{"formula": "Sn interstitial in a-InGaZnO₄", "case": "EF = Eg/2 above the VBM", "xc": "r2SCAN+rVV10 on r2SCAN geometries", "remark": "not checked against measurements; a learned potential made the glass", "most stable charge state [e]": 4}
{"formula": "Si (silicon)", "sg": "Fd3̄m", "case": "substitutional Ge on the Si site at the 30° Shockley partial dislocation, Burgers vector 1/6⟨112⟩, line along ⟨110⟩, glide plane (111), core structure: glide set, with its core atoms paired along the line, one defect per 15.4 Å of line", "xc": "HSE06 on r2SCAN geometries", "remark": "not checked against measurements", "most stable charge state (at the core, Fermi level at mid-gap) [e]": 0.00, "most stable charge state (in the bulk, Fermi level at mid-gap) [e]": 0.00}
{"formula": "Co interstitial in a-InGaZnO₄", "case": "EF = Eg/2 above the VBM", "xc": "DD-PBE0 on r2SCAN geometries", "remark": "not checked against measurements; a learned potential made the glass", "most stable charge state [e]": 2}
{"formula": "excess Sr atom dissolved in fluorosilicate glass (SiOF) at 7% F", "case": "EF = Eg/2 above the VBM", "xc": "DD-PBE0 on r2SCAN geometries", "remark": "not checked against measurements; the glass is a bond-switching model", "most stable charge state [e]": 2}
{"formula": "interstitial Cu in amorphous SiOCN containing 11% H", "case": "EF = Eg/2 above the VBM", "xc": "HSE06 on r2SCAN geometries", "remark": "not checked against measurements; the glass is a bond-switching model", "most stable charge state [e]": 1}
{"formula": "an extra Mo atom in amorphous Ta2O5", "case": "Fermi level at mid-gap", "xc": "DD-PBE0 on r2SCAN geometries", "remark": "not checked against measurements; a learned potential made the glass", "most stable charge state [e]": 5}
{"formula": "densified a-SiO₂ with one extra Cu atom", "case": "EF = Eg/2 above the VBM", "xc": "r2SCAN meta-GGA", "remark": "not checked against measurements; the glass is a bond-switching model", "most stable charge state [e]": 1}
{"formula": "GaAs (gallium arsenide)", "sg": "F4̄3m", "case": "substitutional Zn on the Ga site at the As-core 90° Shockley partial, Burgers vector 1/6⟨112⟩, line along ⟨110⟩, glide plane (111), core structure: glide set, with the double-period reconstruction, one defect per 16.0 Å of line", "xc": "HSE06 on r2SCAN geometries", "remark": "not checked against measurements", "most stable charge state (at the core, Fermi level at mid-gap) [e]": -1, "most stable charge state (in the bulk, Fermi level at mid-gap) [e]": -1}